Computed values

According to r2SCAN on r2SCAN+rVV10 geometries, intact adsorbed pyridine on F-covered anatase TiO<sub>2</sub>(101) surface with 5.2 nm⁻² terminal and 5.2 nm⁻² bridging F (θ = 0.86 nm⁻²) has a shift of the vacuum level by the adsorbate (relative to the adsorbate-free surface) of -1.53 eV.

At the TASK level, an O vacancy near the interface of GeO2 on Ge(111) (2.3 Å into the amorphous GeO2 from interface 1, at a site bonded to 2 Ge) (remark: one site in one model; one charge is only metastable; the carrier is trapped on other atoms nearby; the same calculation in HSE06 missed its lab check) shows a transition level above valence band of Ge (0/-2) of 1.19 eV.

According to HSE06 on r2SCAN geometries, a Ga atom (bonded to 5 O; to 6 O without the defect; 3.89 Å from the defect) at an O vacancy (charge +2; the missing O was bonded to 3 Ga; nearest metals Ga at 1.7 Å, Ga at 2.4 Å, Ga at 2.7 Å, Ga at 2.9 Å and Ga at 3.2 Å) in amorphous gallium-zinc oxide (5:1 Ga:Zn) (remark: such values missed their lab check; a learned potential made the glass) has a quadrupole coupling C_Q of ⁷¹Ga of -20.5 MHz.

At the HSE06 level, an N vacancy with added Cl near the interface of Si3N4 on Si(001) (0.1 Å into the Si from interface 1) (remark: one site in one model; this method missed its lab check) shows an isotropic Si-29 hyperfine coupling of the atom with the most spin (charge state +1) of -469.4 MHz.

At the ωB97M-V/SMD//B3LYP-D4 with 12 explicit outer waters and a learned potential's vibrations level, the aqueous conversion of [Mo(C6H6O7)(OH)2(H2O)] (octahedral, triplet, ligand bound by 1 alcohol OH and 2 carboxyl O, protonated at carboxyl O and coordinated alcohol O) to [MoO(C6H6O7)(H2O)3] (octahedral, singlet, ligand bound by 1 alcohol O and 1 carboxyl O, protonated at carboxyl O ×2) (balanced by liquid water; ligand, in any protonation state: citrate) (remark: not checked against measurements; unsure by about 10 kJ/mol) shows a standard Gibbs energy change at 25 °C of 13.0 kJ/mol.

According to r2SCAN+rVV10//rev-vdW-DF2, CH<sub>2</sub>OH on Mo(110) in the presence of preadsorbed EtCp (2.3 ligands/nm²) (surface cell area 1.75 nm²) (remark: the same calculation in rev-vdW-DF2 missed its lab check on clean surfaces) has a formation energy (against CH4(g), H2O(g) and H2(g)) of 0.76 eV.

According to rev-vdW-DF2, an ordered monolayer of the carboxylic acid C7HF5O2 (R-COOH → RCOO* + ½ H2, R = pentafluorophenyl) on bare Ag(111) (2.78 molecules per nm², 1 per cell) has a mean number of bonds to the surface of 3 per molecule and a mean bond length from the molecule's O to the surface's Ag of 2.38 Å.

At the B3LYP-D4/C-PCM with no outer waters level, [TeO(C<sub>3</sub>H<sub>3</sub>O<sub>4</sub>)<sub>2</sub>(OH)<sub>3</sub>]⁻(aq) (octahedral, singlet, ligand bound by 2 carboxyl O, protonated at carboxyl O ×2; ligand, in any protonation state: malonate) shows a shortest bond length from Te to the ligand's carboxyl O of 2.130 Å, a longest bond length from Te to the ligand's carboxyl O of 2.150 Å, a bond length from Te to oxo of 1.834 Å, a shortest bond length from Te to hydroxide of 1.957 Å and a longest bond length from Te to hydroxide of 1.978 Å.

According to HSE06 on r2SCAN geometries, an O atom (bonded to 3 In; 3.91 Å from the defect) at an O vacancy holding one H (charge -1; as H on metal; the missing O was bonded to 3 In and 1 Ga; nearest metals In at 1.8 Å, Ga at 1.9 Å, In at 2.4 Å, In at 2.8 Å and In at 3.4 Å) in In-Ga-Zn oxide (amorphous, 10:1:1 metal atomic ratio) (remark: such values missed their lab check; a learned potential made the glass; it may ionize in a larger cell; metals trap two of the electrons, and in HSE06 such forms are almost never as stable as charge +1) has a quadrupole coupling C_Q of ¹⁷O of 5.57 MHz.

At the PBEsol on HSE06 geometries level, a H interstitial defect paired with Hf substituting for Al in AlN (q = -1, S = 1/2, approximately C1 symmetry) shows a net spin on all the Al atoms of 0.39 electrons, a net spin on all the H atoms of 0.00 electrons, a net spin on all the Hf atoms of 0.25 electrons and a net spin on all the N atoms of 0.35 electrons.

According to RPBE, zirconium diffusion along the Σ5 (310)[001] symmetric tilt grain boundary in fcc copper (remark: the same calculation in r2SCAN missed its lab check) has a migration barrier of the pair of substitutional Zr and a vacancy on Cu sites (along [001]) of 1.42 eV, a migration barrier of the pair of substitutional Zr and a vacancy on Cu sites (along [1-30]) of 1.69 eV and a migration barrier of the Zr interstitial or interstitialcy (along [1-30]) of 1.76 eV.

At the r²SCAN level, Au substituting for Al in sapphire (Al<sub>2</sub>O<sub>3</sub>) (spin magnetic moments of 1 and 2 μB in charge states +1 and 0, respectively) (remark: such values missed their lab check) shows an emission width at 0 K (electron capture at charge +1) of 0.73 eV.

At the ωB97X-D3(BJ) level, the gas-phase protolysis IrCl3 + H2O2 → Ir(OOH)Cl2 + HCl shows a H-Cl distance (new bond in the second product) of 1.28 Å and a H-Cl Mayer bond order (new bond in the second product) of 0.99.

According to rev-vdW-DF2, an ordered monolayer of the alkyne C20H38 (Si-H* + R-C≡CH → Si-CH=CHR*, R = octadecyl) on Si(110) with a full monolayer of atomic H in atop positions (surface density 3.19 molecules per nm², 2 in each cell) (remark: this kind of calculation missed its lab check; such tilts were far too large) has a mean tilt of the tails from the surface normal of 56 degrees.

According to harmonic transition-state theory on optB88-vdW//rev-vdW-DF2, the reaction SiCl4* → SiCl3* + Cl* on Si-terminated CoSi2(111) precovered with 2.7 Me-amd per nm² (1.49 nm² cell, Me-amd: N,N'-dimethylacetamidinate) (remark: the same calculation in rev-vdW-DF2 missed its lab check on clean surfaces' barriers; the layer has a lower arrangement that the search missed; the barrier may be too low, as DFT didn't follow the whole path; may be too fast, as any rise to the separated fragments isn't counted) has a log10 of the forward rate constant in s⁻¹ (200 °C) of 5.8, a log10 of the forward rate constant in s⁻¹ (300 °C) of 7.2, a log10 of the forward rate constant in s⁻¹ (400 °C) of 8.2 and a log10 of the reaction probability per collision from the gas (300 °C, if the layer doesn't block it) of -0.1.

According to LC-ωPBE-D3(BJ)/SMD//B3LYP-D4, the aqueous cleavage of the Si-O bond of Si(OH)3-OSi(OH)2F (a cluster model of SiO2) by water (helped by H3PO4) (3 further explicit waters, etchant at 1 mol/L, an alternative to the lowest path found, associative path) (remark: this method missed its lab check) has a Gibbs energy barrier at 25 °C (largest rise from the reactants or any minimum reached first) of 69.4 kJ/mol.